We ran RPBE on r²SCAN geometries on Li migration by the vacancy mechanism in Zr (P63/mmc) (on Zr's site, paired with a vacancy of Zr) (remark: the same calculation in r2SCAN missed its lab check on differences between solutes) and found that its activation energy for diffusion including vacancy formation, thermal equilibrium vacancies is 2.56 eV and its activation energy of diffusion at a fixed vacancy concentration is 0.51 eV. We ran DFT-r2SCAN on nickel diffusion in bulk face-centered cubic rhodium (remark: this method missed its lab check) and found that its Ea (diffusion, incl. any defect formation) is 3.43 eV.